Simulation summary

Q: What does r2SCAN give for NaGeSbO5 (C2/c, #15)?
A: The Na-projected mean phonon frequency is 179 cm⁻¹, the Ge-projected mean phonon frequency is 305 cm⁻¹, the Sb-projected mean phonon frequency is 246 cm⁻¹ and the O-projected mean phonon frequency is 473 cm⁻¹.

Q: What does r2SCAN give for luzonite Ga0.75Al0.25As?
A: The Ga-projected mean phonon frequency is 175 cm⁻¹, the Al-projected mean phonon frequency is 307 cm⁻¹ and the As-projected mean phonon frequency is 184 cm⁻¹.

Q: What does r2SCAN give for ordered CuIn0.5Ga0.5S2 (I-42m, #121)?
A: The Cu-projected mean phonon frequency is 113 cm⁻¹, the In-projected mean phonon frequency is 124 cm⁻¹, the Ga-projected mean phonon frequency is 179 cm⁻¹ and the S-projected mean phonon frequency is 274 cm⁻¹.

Task: estimate the r2SCAN result for Os2La3O10 (C2/m, #12).
Answer: La-projected mean phonon frequency 121 cm⁻¹, Os-projected mean phonon frequency 204 cm⁻¹ and O-projected mean phonon frequency 425 cm⁻¹

Q: What does r2SCAN give for Ag2Sr2TeSeF2 (P4mm, #99)?
A: The Ag-projected mean phonon frequency is 71 cm⁻¹, the Sr-projected mean phonon frequency is 120 cm⁻¹, the Te-projected mean phonon frequency is 101 cm⁻¹, the Se-projected mean phonon frequency is 122 cm⁻¹ and the F-projected mean phonon frequency is 238 cm⁻¹.

Task: estimate the r2SCAN result for Mg4P6N12Te (I-43m).
Answer: Mg-projected mean phonon frequency 302 cm⁻¹, P-projected mean phonon frequency 589 cm⁻¹, N-projected mean phonon frequency 667 cm⁻¹ and Te-projected mean phonon frequency 106 cm⁻¹

Task: estimate the r2SCAN result for CdGaAsS (R3m).
Answer: Cd-projected mean phonon frequency 101 cm⁻¹, Ga-projected mean phonon frequency 172 cm⁻¹, As-projected mean phonon frequency 180 cm⁻¹ and S-projected mean phonon frequency 258 cm⁻¹

Task: estimate the r²SCAN+rVV10 result for Mo3VSe8 (P-6m2, #187).
Answer: arithmetic mean of the phonon frequencies 201 cm⁻¹, Debye temperature θ_D from the average phonon frequency 386 K, width of the widest forbidden frequency range between phonon bands 7 cm⁻¹, energy of zero-point lattice vibrations 37.4 meV per atom and specific heat c_v at 298 K 0.283 J/g·K

Task: estimate the r²SCAN+U result for V2MnBaLi2O8 (P-3, #147).
Answer: Li-projected mean phonon frequency 398 cm⁻¹, Ba-projected mean phonon frequency 95 cm⁻¹, Mn-projected mean phonon frequency 187 cm⁻¹, V-projected mean phonon frequency 421 cm⁻¹ and O-projected mean phonon frequency 422 cm⁻¹

Task: estimate the r²SCAN+rVV10 result for Cd3PCl3 (P-3m1, #164).
Answer: Cd-projected mean phonon frequency 92 cm⁻¹, P-projected mean phonon frequency 311 cm⁻¹ and Cl-projected mean phonon frequency 149 cm⁻¹

Task: estimate the r2SCAN result for Pt3Ge2 (Pnma, #62).
Answer: Pt-projected mean phonon frequency 100 cm⁻¹ and Ge-projected mean phonon frequency 169 cm⁻¹

Q: What does r2SCAN give for Sr3VO6 (Cmc21)?
A: The Sr-projected mean phonon frequency is 133 cm⁻¹, the V-projected mean phonon frequency is 419 cm⁻¹ and the O-projected mean phonon frequency is 377 cm⁻¹.